First-principles data

hexagonal Co1 Ru1 Ta1 (space group P6₃/mmc, #194), uniaxial strain ε = -3% along [0001]
functional: r2SCAN
density of states within about 0.2 eV of the Fermi level: 0.588 states/eV per atom
energy relative to the unstrained cell: 16.18 meV/atom
uniaxial stress, positive in tension: -13.09 GPa

orthorhombic Ru2 Ta1 (space group Cmmm, #65)
functional: LDA
density of states within about 0.2 eV of the Fermi level: 0.941 states/eV per atom

tetragonal Ca1 Ni1 Ru1 Si2 (space group I4̄m2, #119)
functional: r2SCAN-L
density of states within about 0.2 eV of the Fermi level: 0.371 states/eV per atom

cubic Al1 O3 Sr1 (space group Pm3̄m, #221), applied [110]–[001] shear of +3%
functional: r2SCAN
density of states within about 0.2 eV of the Fermi level: 0.725 states/eV per atom
energy relative to the unstrained cell: 2.366 meV/atom
shear stress: 2.388 GPa

rhombohedral C2 Nb1 Ta2 (space group R3̄m, #166)
functional: r2SCAN
density of states within about 0.2 eV of the Fermi level: 0.300 states/eV per atom
Drude plasma energy (mean over directions): 5.233 eV
Drude plasma energy (in the basal plane): 4.608 eV
Drude plasma energy (along c): 6.299 eV
resistivity times mean free path, ρλ (mean over directions): 13.04 10⁻¹⁶ Ω m²
resistivity times mean free path, ρλ (in the basal plane): 16.00 10⁻¹⁶ Ω m²

CuAl (space group P42/mmc)
functional: PBEsol
remark: doubtful
density of states within about 0.2 eV of the Fermi level: 0.259 states/eV per atom

cubic Cd1 Ir1 Pb1 Rh1 (space group F4̄3m, #216), at the lattice parameters of IrRhCdGa
functional: PBEsol
density of states within about 0.2 eV of the Fermi level: 0.572 states/eV per atom
mean Fermi velocity: 4.276 10⁵ m/s

orthorhombic C3 Pb7 (space group Imm2, #44)
functional: HSE06
density of states within about 0.2 eV of the Fermi level: 0.299 states/eV per atom

monoclinic ordered Sn₀.₅Ge₁.₅C (space group Cm, #8), pressurized to 4 GPa
functional: HSE12s
remark: doubtful
density of states within about 0.2 eV of the Fermi level: 0.242 states/eV per atom

Ag2CuIn (space group I4/mmm), on the lattice of Pd2CuIn
functional: LDA
density of states within about 0.2 eV of the Fermi level: 0.253 states/eV per atom
mean Fermi velocity: 13.70 10⁵ m/s

monoclinic ordered AlGe₀.₅Si₀.₅ (space group Cm, #8)
functional: PBEsol
density of states within about 0.2 eV of the Fermi level: 0.422 states/eV per atom
Drude plasma energy (mean over directions): 8.465 eV
resistivity times mean free path, ρλ (mean over directions): 7.801 10⁻¹⁶ Ω m²

K2NiF4-type Sr₂MnO₄, +2.4% (100) biaxial strain, out-of-plane dimension fixed
functional: PBEsol
remark: not the ground state
density of states within about 0.2 eV of the Fermi level: 0.186 states/eV per atom
spin polarisation near the Fermi level: 99.97 %
largest spin moment on one atom: 2.458 μB
energy relative to the unstrained cell: 13.69 meV/atom
mean in-plane stress, positive in tension: 6.751 GPa
measured: unstrained Sr2MnO4 (K2NiF4 type, I4/mmm): ordered moment 2.42 μB (for Mn, along c, neutron diffraction)

cubic F6 Y1 Zr1 (space group Fm3̄m, #225), under uniaxial strain of +1.5% in the [110] direction, other dimensions fixed
functional: PBEsol
density of states within about 0.2 eV of the Fermi level: 0.876 states/eV per atom
energy relative to the unstrained cell: 1.651 meV/atom
uniaxial stress, positive in tension: 1.747 GPa

Mn2CdZnO4 (space group I-42m)
functional: r2SCAN
remark: not the ground state
density of states within about 0.2 eV of the Fermi level: 0.108 states/eV per atom
spin polarisation near the Fermi level: 90.04 %
shear modulus (Hill average): 23.00 GPa
Young's modulus (Hill average): 65.04 GPa
elastic constant C11: 147.7 GPa
elastic constant C12: 122.9 GPa

monoclinic Ge1 Nb1 Si5 Ta2 (space group C2, #5)
functional: r2SCAN
density of states within about 0.2 eV of the Fermi level: 0.340 states/eV per atom

cubic Ge1 N1 Zn3 (space group Pm3̄m, #221)
functional: N12
density of states within about 0.2 eV of the Fermi level: 0.432 states/eV per atom

InSnSb (space group P3m1)
functional: LDA
density of states within about 0.2 eV of the Fermi level: 0.379 states/eV per atom
mean Fermi velocity: 9.636 10⁵ m/s

HfSnSe2Te2 (space group C2/m), +2% biaxial strain in the (100) plane, other dimensions held
functional: HSE12+SOC
density of states within about 0.2 eV of the Fermi level: 0.348 states/eV per atom

cubic Cd6 N1 Si2 (space group Fm3̄m, #225), at the lattice parameters of Mg₆Si₂N
functional: LAK
density of states within about 0.2 eV of the Fermi level: 0.249 states/eV per atom

orthorhombic Mo1 Rh1 Ru1 W1 (space group Pmmm, #47)
functional: GAM
density of states within about 0.2 eV of the Fermi level: 0.829 states/eV per atom
mean Fermi velocity: 5.249 10⁵ m/s
Drude plasma energy (mean over directions): 7.114 eV
resistivity times mean free path, ρλ (mean over directions): 6.190 10⁻¹⁶ Ω m²

hexagonal Al1 C2 Sn1 Ti4 (space group P6̄m2, #187)
functional: optB88-vdW
density of states within about 0.2 eV of the Fermi level: 0.370 states/eV per atom

cubic Cu4 In1 Lu1 (space group F4̄3m, #216)
functional: LDA
density of states within about 0.2 eV of the Fermi level: 0.105 states/eV per atom

tetragonal Al4 Cu1 Pt2 Rh1 (space group P4mm, #99)
functional: HSE06
density of states within about 0.2 eV of the Fermi level: 0.285 states/eV per atom

cubic Fe4 Sc1 Ti1 (space group F4̄3m, #216)
functional: AM05
remark: doubtful
density of states within about 0.2 eV of the Fermi level: 0.895 states/eV per atom
spin polarisation near the Fermi level: 11.69 %
largest spin moment on one atom: 1.650 μB